Calculated properties

LiNbO3-type zinc metastannate, uniaxial [11-20] strain of +2% / GGA-PBEsol / theoretical smallest direct gap: 1.122 eV [measured: unstrained ZnSnO3 (R3c): band gap = 3.4 eV]